Calculated properties

| crystal | symmetry | method | remark | result |
|---|---|---|---|---|
| trigonal Sc$_{2}$SSeH$_{2}$ | P-3m1 | DFT (r2SCAN) | - | reciprocal of the direction-averaged inverse hole effective mass 0.187 m_0 |
| Y2GeMoO8 | I-4 | LC-ωPBE | - | highest zone-center phonon frequency of the computed cell 959.6 1/cm |
| orthorhombic Ba$_{2}$CaAu | Amm2 | MACE-MPA-0 (machine-learned potential) | doubtful: it relaxed to a cell whose proportions differ from the given one's by over 8% | E$_{form}$ -0.34 eV atom⁻¹ |
| NaCd2GaS4 | I-42m | r2SCAN+D3(BJ) | - | electron band mass 0.21 m_0 |